First-principles data

Crystal & Space group & Case & Functional & Weiss constant from a fit to ordered spin states [K] & Magnon band width W$_{mag}$ (fit to spin configurations) [meV] & Spin-wave velocity v$_{sw}$ from exchange constants fitted to different magnetic orders [km/s] & measured \\
\hline
FeF$_{3}$ & R32, #155 & transition: Néel & r2SCAN+U fit to orders & -499 & 51 & 16.6 & FeF3 (rhombohedral, R-3c): Curie-Weiss temperature = -600 K (approximate) \\